Computed values

Ac5Pd2O12 [C2/m, No. 12] by DFT-r2SCAN -> mass density 8.07 g/cm³, decomposition energy ΔE_d (compound minus competing phases) 14 meV per atom, atomisation energy per atom 5.74 eV atom⁻¹
ilmenite-type MnGeO3 [R-3] by r2SCAN+U -> computed E_g (direct) 2.68 eV
(111)-oriented ZrIr surface [Cmcm, No. 63] by DFT-r2SCAN -> work function Φ 3.86 eV
NaMgPS4 [I-4, No. 82] by HSEsol -> cell volume per atom 25.3 A^3/atom
Hg3BeSe4 [I-42m, No. 121], start: HSE06 by G0W0 from HSE06 (with r2SCAN's spin-orbit coupling added) -> spin-orbit-corrected minimum direct gap from HSE06-based G₀W₀ 0.96 eV, minimum direct gap minus fundamental gap (G0W0 on HSE06, with spin-orbit coupling) 0.00 eV
CaCd2S3 [Imm2] by strained cells' levels (r2SCAN, without spin-orbit coupling) -> hole deformation potential 1.6 eV
(110)-oriented La3BiTe2 surface [Cmmm, No. 65] by DFT-r2SCAN -> surface formation energy 0.63 J/m2
Ni5Zn2Sb [I4/mmm] by r2SCAN, from the optical spectrum -> Drude plasma frequency 4.59 eV
Ca3PbSe4 [Pm-3m] by r2SCAN+rVV10 -> formation energy per atom -1.91 eV atom⁻¹
Mg2CdZnSe4 [I-42m], temperature: 300 by r2SCAN+rVV10 -> c-axis κ_lat at 300 K from first-principles Boltzmann transport (r²SCAN) 6.29 W/(m K)
wurtzite CdS [P63mc] by r2SCAN+rVV10 -> r2SCAN-BTE κ_l ∥ a at 300 K 10.03 W/(m K), BTE-calculated b-direction phonon thermal conductivity κ_ph at 300 K in r2SCAN 10.03 W/(m K), c-axis κ_lat at 300 K from first-principles Boltzmann transport (r²SCAN) 10.83 W/(m K), Λ_50 at 300 K (phonon BTE, r2SCAN) 80.2 nm, Tr(κ_L)/3 of the isotopically pure material at 300 K (BTE, r2SCAN functional) 10.72 W/(m K), Γ_4ph/Γ_total of heat-carrying phonons at 300 K (r2SCAN, BTE) 39.3 % [experiment: thermal conductivity 14 W/(m K) (greenockite, in the basal plane), thermal conductivity 20 W/(m K) (along c, 300 K)]
MgMn2(PO4)2 [P-1, No. 2] by r2SCAN+U -> formation energy per atom -2.57 eV atom⁻¹